formula  symmetry  theory  remark  formation energy referenced to the I41md phases of GeSiO$_{4}$ and SnSiO$_{4}$ [meV atom⁻¹]
SnGeSi$_{2}$O$_{8}$  Imm2, #44  GGA-PBEsol  doubtful: the cell and its end members may not have kept one structure  22.58